* hydroxylated ($\bar{1}$11) face of monoclinic-phase ZrO$_{2}$ bearing 4.5 bridging OH groups per square nanometer, N atom (bonded to 2 C and Ti; one of 2 alike) of intact adsorbed Ti(NMe2)4, adsorbed at an areal density of 0.75/nm²: r2SCAN+rVV10 (remark: a bond of the surface opens) N–C bond length 1.45 Å, N–Ti bond length 1.94 Å, height h above the top non-H atom of the adsorbate-free slab 3.4 Å